DFT results

With vdW-DF-cx, we obtain for CaLa2Ni2 (space group P2/m, #10) a density of states within about 0.4 eV of the Fermi level of 0.912 states/eV per atom.
Calculations on rock salt hafnium monocarbide with DFT-LDA yield a density of states within about 0.4 eV of the Fermi level of 0.145 states/eV per atom.